Computed values

Task: estimate the r2SCAN-D4/SMD//B3LYP-D4 result for Si–O bond cleavage in Si(OH)₂F-OSi(OH)₃ (a cluster model of SiO₂) by H₂O₂ in aqueous solution with the reagent's O–O bond left intact (3 further explicit waters, etchant at 1 mol/L, associative path) (remark: this method missed its lab check).
Answer: Gibbs energy barrier at 25 °C (largest rise from the reactants or any minimum reached first) 69.8 kJ/mol and log10 of the Eyring rate per bond in s⁻¹ (25 °C, 1 mol/L of etchant) 0.6

Task: estimate the ωB97M-V/C-PCM//B3LYP-D4 result for Zn–O bond scission in Zn(OH)(H₂O)₂–OZn(OH)(H₂O)₂ by the H₂PO₄⁻ ion in water (cluster model of In-, Ga-, Zn- or Sn-based oxides like IGZO or ITO) (3 further explicit waters, etchant at 1 mol/L, an alternative to the lowest path found, a path on which the metal first binds the new group) (remark: this method missed its lab check; the metal has fewer neighbors than in many solids, so may react far more easily than its film; the metal may hold too few waters; ωB97M-V's barriers on metals are below measured ones; forms with a further bridge, which can be much lower, were left out).
Answer: Gibbs energy barrier at 25 °C (largest rise from the reactants or any minimum reached first) 46.8 kJ/mol

Task: estimate the r2SCAN-D4/SMD//B3LYP-D4 result for the aqueous cleavage of the Hf-O bond of Hf(OH)3-OZr(OH)3 (a cluster model of doped or mixed HfO2) by HF (3 further explicit waters, etchant at 1 mol/L, a path on which the metal first binds the new group) (remark: this method missed its lab check; the metal has fewer neighbors than in many solids, so may react far more easily than its film; the metal may hold too few waters; ωB97M-V's barriers on metals are below measured ones; forms with a further bridge, which can be much lower, were left out).
Answer: Gibbs energy barrier at 25 °C (largest rise from the reactants or any minimum reached first) 66.8 kJ/mol and log10 of the Eyring rate per bond in s⁻¹ (25 °C, 1 mol/L of etchant) 1.1

Q: What does LC-ωPBE-D3(BJ)/SMD//B3LYP-D4 give for Si(OSiH₃)(OH)₂–CH₃ + HF (aqueous Si–C cleavage, low-k organosilicate cluster model) (3 further explicit waters, etchant at 1 mol/L, an alternative to the lowest path found, associative path) (remark: this method missed its lab check)?
A: The Gibbs energy barrier at 25 °C (largest rise from the reactants or any minimum reached first) is 167.8 kJ/mol.

Q: What does PBE0-D3(BJ)/SMD//B3LYP-D4 give for the aqueous cleavage of the Si-H bond of Si(SiH3)(NH2)(OH)-H (a cluster model of silicon with nitrogen) by HF (3 further explicit waters, etchant at 1 mol/L, an alternative to the lowest path found, associative path) (remark: this method missed its lab check)?
A: The Gibbs energy barrier at 25 °C (largest rise from the reactants or any minimum reached first) is 95.4 kJ/mol.

Task: estimate the ωB97M-V/SMD//B3LYP-D4 result for the Si(NHSiH₃)F₂-NHSiH₃ + HF reaction in water (Si–N bond breaking, silicon nitride cluster model) (3 further explicit waters, etchant at 1 mol/L, associative path) (remark: this method missed its lab check; ωB97M-V's Si-N barriers are far below those from measured etch rates).
Answer: Gibbs energy barrier at 25 °C (largest rise from the reactants or any minimum reached first) 40.1 kJ/mol, log10 of the Eyring rate per bond in s⁻¹ (25 °C, 1 mol/L of etchant) 5.8 and log10 of the second-order Eyring rate constant per bond in L mol⁻¹ s⁻¹ (25 °C, dilute limit) 5.8

Q: What does PBE0-D3(BJ)/SMD//B3LYP-D4 give for aqueous Si–N bond cleavage by HF and H₃O⁺ at a SiF-NH corner site of the Si₄(NH)₆ cage model of silicon nitride (other corners H-terminated) (3 further explicit waters, etchant at 1 mol/L, its parts already together, associative path) (remark: this method missed its lab check; ωB97M-V's Si-N barriers are far below those from measured etch rates)?
A: The Gibbs energy barrier at 25 °C (largest rise from the reactants or any minimum reached first) is 15.9 kJ/mol and the log10 of the Eyring rate per bond in s⁻¹ (25 °C, 1 mol/L of preassociated etchant) is 10.0.

Task: estimate the PBE0-D3(BJ)/SMD//B3LYP-D4 result for the aqueous cleavage of the Si-Cl bond of SiCl(OH)2-Cl by water (helped by HF) (3 further explicit waters, etchant at 1 mol/L, associative path) (remark: this method missed its lab check).
Answer: Gibbs energy barrier at 25 °C (largest rise from the reactants or any minimum reached first) 50.5 kJ/mol and log10 of the Eyring rate per bond in s⁻¹ (25 °C, 1 mol/L of etchant) 3.9

Task: estimate the ωB97M-V/SMD//B3LYP-D4 result for the aqueous oxidation of the Ge-Si bond of Ge(SiH3)2F-SiH3 (a cluster model of SiGe) by HO2⁻ (3 further explicit waters, etchant at 1 mol/L, an alternative to the lowest path found, multistep oxidation) (remark: this method missed its lab check; rough, as a constrained structure stands in for a saddle; ωB97M-V's barriers for Ge and SiGe are far above those from measured etch rates).
Answer: Gibbs energy barrier at 25 °C (largest rise from the reactants or any minimum reached first) 40.6 kJ/mol

Task: estimate the ωB97M-V/C-PCM//B3LYP-D4 result for water-induced Si–O bond scission in aqueous Si(OSiH₃)(OH)₂-OSiH₃ (a molecular model of SiO₂) (3 further explicit waters, in pure water, an alternative to the lowest path found, associative path) (remark: this method missed its lab check).
Answer: Gibbs energy barrier at 25 °C (largest rise from the reactants or any minimum reached first) 103.3 kJ/mol

Q: What does ωB97M-V/C-PCM//B3LYP-D4 give for the aqueous cleavage of the Si-O bond of Si(CH3)3-OSi(OH)3 (a cluster model of a silylated oxide or low-k film) by HF2⁻ (3 further explicit waters, etchant at 1 mol/L, associative path) (remark: this method missed its lab check)?
A: The Gibbs energy barrier at 25 °C (largest rise from the reactants or any minimum reached first) is 89.8 kJ/mol and the log10 of the Eyring rate per bond in s⁻¹ (25 °C, 1 mol/L of etchant) is -2.9.

Task: estimate the ωB97M-V/C-PCM//B3LYP-D4 result for the aqueous cleavage of the Ge-H bond of GeH(GeH3)2-H (a cluster model of germanium) by two HF (3 further explicit waters, etchant at 1 mol/L, its parts already together, direct path with no adduct) (remark: this method missed its lab check; ωB97M-V's barriers for Ge and SiGe are far above those from measured etch rates).
Answer: Gibbs energy barrier at 25 °C (largest rise from the reactants or any minimum reached first) 153.7 kJ/mol and log10 of the Eyring rate per bond in s⁻¹ (25 °C, 1 mol/L of preassociated etchant) -14.1

Task: estimate the LC-ωPBE-D3(BJ)/SMD//B3LYP-D4 result for the splitting of the silicon model compound SiH(SiH₃)(OH)-SiH₃ at the Si-Si bond by HF in water (3 further explicit waters, etchant at 1 mol/L, an alternative to the lowest path found, associative path) (remark: this method missed its lab check).
Answer: Gibbs energy barrier at 25 °C (largest rise from the reactants or any minimum reached first) 104.4 kJ/mol

Task: estimate the r2SCAN-D4/SMD//B3LYP-D4 result for the aqueous cleavage of the Si-O bond of Si(OSiH3)2(SiH3)-OSiH3 (a cluster model of silicon's native oxide) by water (helped by H3PO4) (3 further explicit waters, etchant at 1 mol/L, an alternative to the lowest path found, associative path) (remark: this method missed its lab check).
Answer: Gibbs energy barrier at 25 °C (largest rise from the reactants or any minimum reached first) 97.3 kJ/mol

Task: estimate the ωB97M-V/C-PCM//B3LYP-D4 result for Si–Si bond cleavage in the silicon cluster model Si(SiH₃)₂(OH)-SiH₃ by HF and H₃O⁺ in aqueous solution (3 further explicit waters, etchant at 1 mol/L, its parts already together, an alternative to the lowest path found, direct path with no adduct) (remark: this method missed its lab check; a structure keeps a stray imaginary mode).
Answer: Gibbs energy barrier at 25 °C (largest rise from the reactants or any minimum reached first) 149.8 kJ/mol

Q: What does PBE0-D3(BJ)/SMD//B3LYP-D4 give for the aqueous cleavage of the Si-O bond of Si(OH)F2-OSiH3 (a cluster model of SiO2) by H2O2 (keeping its O-O bond) (3 further explicit waters, etchant at 1 mol/L, an alternative to the lowest path found, associative path) (remark: this method missed its lab check)?
A: The Gibbs energy barrier at 25 °C (largest rise from the reactants or any minimum reached first) is 72.8 kJ/mol.

Task: estimate the ωB97M-V/SMD//B3LYP-D4 result for Si–C bond cleavage in the SiC or SiCO cluster model Si(OH)₃-CH₂SiH₃ by HF₂⁻ in aqueous solution (2 further explicit waters, etchant at 1 mol/L, an alternative to the lowest path found, dissociative path) (remark: this method missed its lab check).
Answer: Gibbs energy barrier at 25 °C (largest rise from the reactants or any minimum reached first) 176.0 kJ/mol

Q: What does r2SCAN-D4/SMD//B3LYP-D4 give for HF₂⁻-mediated Si–O cleavage of SiF₃-OGe(OH)₃, a cluster model of oxidized SiGe, in aqueous solution (3 further explicit waters, etchant at 1 mol/L, an alternative to the lowest path found, associative path) (remark: this method missed its lab check; rough, as a constrained structure stands in for a saddle)?
A: The Gibbs energy barrier at 25 °C (largest rise from the reactants or any minimum reached first) is 23.5 kJ/mol.

Task: estimate the ωB97M-V/C-PCM//B3LYP-D4 result for Ge-H hydrolysis of GeH(GeH₃)F-H by H2O (Ge cluster model, aqueous) (3 further explicit waters, in pure water, an alternative to the lowest path found, direct path with no adduct) (remark: this method missed its lab check; ωB97M-V's barriers for Ge and SiGe are far above those from measured etch rates).
Answer: Gibbs energy barrier at 25 °C (largest rise from the reactants or any minimum reached first) 160.3 kJ/mol

Task: estimate the DLPNO-CCSD(T)/CBS//B3LYP-D4 plus ωB97M-V/SMD solvation result for the aqueous cleavage of the Si-Si bond of SiH3-SiH3 (a cluster model of silicon) by HF (3 further explicit waters, etchant at 1 mol/L, an alternative to the lowest path found, direct path with no adduct) (remark: this method missed its lab check).
Answer: Gibbs energy barrier at 25 °C (largest rise from the reactants or any minimum reached first) 126.2 kJ/mol

Q: What does PBE0-D3(BJ)/SMD//B3LYP-D4 give for the aqueous cleavage of the Zn-O bond of Zn(OH)(H2O)2-OGa(OH)2(H2O) (a cluster model of an oxide of In, Ga, Zn or Sn, such as IGZO or ITO) by acid hydrolysis with H3O⁺ (3 further explicit waters, etchant at 1 mol/L, hydrolysis) (remark: this method missed its lab check; the metal has fewer neighbors than in many solids, so may react far more easily than its film; the metal may hold too few waters; ωB97M-V's barriers on metals are below measured ones; forms with a further bridge, which can be much lower, were left out)?
A: The Gibbs energy barrier at 25 °C (largest rise from the reactants or any minimum reached first) is 13.0 kJ/mol and the log10 of the Eyring rate per bond in s⁻¹ (25 °C, 1 mol/L of etchant) is 10.5.

Task: estimate the PBE0-D3(BJ)/SMD//B3LYP-D4 result for Si(CH₃)(OH)₂–OSiH₃ + H₃PO₄ (aqueous Si–O cleavage, low-k organosilicate cluster model) (3 further explicit waters, etchant at 1 mol/L, an alternative to the lowest path found, associative path) (remark: this method missed its lab check; a structure keeps a stray imaginary mode).
Answer: Gibbs energy barrier at 25 °C (largest rise from the reactants or any minimum reached first) 86.3 kJ/mol

Task: estimate the ωB97M-V/C-PCM//B3LYP-D4 result for the aqueous cleavage of the Si-N bond of SiCl(OH)2-NHSiH3 (a cluster model of nitride with leftover Cl) by acid hydrolysis with H3O⁺ (3 further explicit waters, etchant at 1 mol/L, an alternative to the lowest path found, associative path) (remark: this method missed its lab check; ωB97M-V's Si-N barriers are far below those from measured etch rates).
Answer: Gibbs energy barrier at 25 °C (largest rise from the reactants or any minimum reached first) 68.3 kJ/mol

Task: estimate the PBE0-D3(BJ)/SMD//B3LYP-D4 result for wet-chemical Si-H bond oxidation by aqueous H₂O₂ in a Si(GeH₃)₃-H cluster representing SiGe (3 further explicit waters, etchant at 1 mol/L, an alternative to the lowest path found, one-step oxidation) (remark: this method missed its lab check).
Answer: Gibbs energy barrier at 25 °C (largest rise from the reactants or any minimum reached first) 136.3 kJ/mol

Task: estimate the ωB97M-V/C-PCM//B3LYP-D4 result for the aqueous Si(OH)₃-NHBH₂ + HF reaction (Si–N cleavage, SiBN cluster model) (3 further explicit waters, etchant at 1 mol/L, associative path) (remark: this method missed its lab check; ωB97M-V's Si-N barriers are far below those from measured etch rates).
Answer: Gibbs energy barrier at 25 °C (largest rise from the reactants or any minimum reached first) 80.3 kJ/mol and log10 of the Eyring rate per bond in s⁻¹ (25 °C, 1 mol/L of etchant) -1.3

Q: What does PBE0-D3(BJ)/SMD//B3LYP-D4 give for the aqueous cleavage of the Si-F bond of Si(OSiH3)(OH)2-F (a cluster model of fluorinated SiO2) by OH⁻ (3 further explicit waters, etchant at 1 mol/L, an alternative to the lowest path found, associative path) (remark: this method missed its lab check)?
A: The Gibbs energy barrier at 25 °C (largest rise from the reactants or any minimum reached first) is 64.2 kJ/mol.

Task: estimate the r2SCAN-D4/SMD//B3LYP-D4 result for the SiH(NH₂)₂–NHSiH₃ + HF/H₃O⁺ reaction in water (Si–N cleavage, cluster model of H-rich nitride or polysilazane) (3 further explicit waters, etchant at 1 mol/L, its parts already together, an alternative to the lowest path found, associative path) (remark: this method missed its lab check; ωB97M-V's Si-N barriers are far below those from measured etch rates).
Answer: Gibbs energy barrier at 25 °C (largest rise from the reactants or any minimum reached first) 30.4 kJ/mol

Q: What does ωB97M-V/C-PCM//B3LYP-D4 give for water-induced Si–Ge bond scission in aqueous Si(GeH₃)(OH)₂-GeH₃ (a molecular model of SiGe) (3 further explicit waters, in pure water, associative path) (remark: this method missed its lab check; ωB97M-V's barriers for Ge and SiGe are far above those from measured etch rates)?
A: The Gibbs energy barrier at 25 °C (largest rise from the reactants or any minimum reached first) is 81.4 kJ/mol and the log10 of the Eyring rate per bond in s⁻¹ (25 °C, in pure water) is -1.5.

Task: estimate the r2SCAN-D4/SMD//B3LYP-D4 result for the aqueous cleavage of the Si-N bond of Si(NH2)2F-N(SiH3)2 (a cluster model of silicon nitride) by acid hydrolysis with H3O⁺ (3 further explicit waters, etchant at 1 mol/L, associative path) (remark: this method missed its lab check; probably overstates the barrier, as another protonated group would leave first; ωB97M-V's Si-N barriers are far below those from measured etch rates).
Answer: Gibbs energy barrier at 25 °C (largest rise from the reactants or any minimum reached first) 36.2 kJ/mol and log10 of the Eyring rate per bond in s⁻¹ (25 °C, 1 mol/L of etchant) 6.5

Task: estimate the ωB97M-V/C-PCM//B3LYP-D4 result for the aqueous oxidation of the Si-Ge bond of Si(GeH3)3-GeH3 (a cluster model of SiGe) by HO2⁻ (3 further explicit waters, etchant at 1 mol/L, multistep oxidation) (remark: this method missed its lab check; ωB97M-V's barriers for Ge and SiGe are far above those from measured etch rates).
Answer: Gibbs energy barrier at 25 °C (largest rise from the reactants or any minimum reached first) 65.3 kJ/mol and log10 of the Eyring rate per bond in s⁻¹ (25 °C, 1 mol/L of etchant) 1.3

Task: estimate the ωB97M-V/C-PCM//B3LYP-D4 result for the rupture of the Si–Cl bond in SiCl₃-Cl on reaction with F⁻ in aqueous medium (3 further explicit waters, etchant at 1 mol/L, associative path) (remark: this method missed its lab check; rough, as its top isn't a saddle).
Answer: Gibbs energy barrier at 25 °C (largest rise from the reactants or any minimum reached first) 42.8 kJ/mol and log10 of the Eyring rate per bond in s⁻¹ (25 °C, 1 mol/L of etchant) 5.3

Q: What does ωB97M-V/SMD//B3LYP-D4 give for the aqueous cleavage of the Al-O bond of Al(OH)F(H2O)-OAl(OH)2(H2O) (a cluster model of Al2O3) by water (3 further explicit waters, in pure water, hydrolysis) (remark: this method missed its lab check; the metal has fewer neighbors than in many solids, so may react far more easily than its film; the metal may hold too few waters; ωB97M-V's barriers on metals are below measured ones; forms with a further bridge, which can be much lower, were left out)?
A: The Gibbs energy barrier at 25 °C (largest rise from the reactants or any minimum reached first) is 38.3 kJ/mol and the log10 of the Eyring rate per bond in s⁻¹ (25 °C, in pure water) is 6.1.